Computed values

Compound & Space group & Theory & Remark & Result \\
\hline
ScYN2 & P4/mmm & r2SCAN meta-GGA & doubtful & CBM effective mass 0.23 m₀ \\
MgPb4SSe4 & I4mm & MACE-MPA-0 (machine-learned potential) & - & formation energy -0.66 eV/atom \\